SevenNet-0 (machine-learned potential) predicts that Sc2O2Te (space group P-3m1) has an elastic constant C44 of 42.40 GPa, a Poisson's ratio (Hill average) of 0.313, a longitudinal speed of sound in a polycrystal of 5.053 km/s, a transverse speed of sound in a polycrystal of 2.636 km/s and an elastic Debye temperature of 345.6 K.

PET-OMAD-S (machine-learned potential) gives KLiMgS2 (space group I-4m2) an elastic constant C44 of 3.33 GPa and a Poisson's ratio (Hill average) of 0.311.

PET-OMAD-S (machine-learned potential) gives AgIn3P2Se2 (space group P-4m2) an elastic constant C44 of 30.58 GPa, a Poisson's ratio (Hill average) of 0.326, a longitudinal speed of sound in a polycrystal of 4.113 km/s, a transverse speed of sound in a polycrystal of 2.088 km/s and an elastic Debye temperature of 234.3 K.

GFN1-xTB (tight binding) predicts that TaW7 (space group P4/mmm) has an elastic constant C44 of 204.7 GPa, a Poisson's ratio (Hill average) of 0.291, a longitudinal speed of sound in a polycrystal of 5.374 km/s, a transverse speed of sound in a polycrystal of 2.916 km/s and an elastic Debye temperature of 379.7 K.